First-principles data

We ran r2SCAN+rVV10 on S53Ge35Sn12 glass (remark: a learned potential made the glass) and found that its density is 3.81 g/cm³.
We ran r2SCAN on Al2O3-SiO2-ZnO glass (molar ratio 38.9:36.1:25) (remark: a learned potential made the glass) and found that its static dielectric constant is 7.696.
When Co66B28C6 glass is calculated with r2SCAN (remark: a learned potential made the glass), the harmonic heat capacity (500 K) is 0.538 J/(g K) and the harmonic heat capacity (600 K) is 0.551 J/(g K).
When Te50Sb27Ge17Se6 glass is calculated with r2SCAN+rVV10 (remark: a learned potential made the glass), the density is 5.62 g/cm³.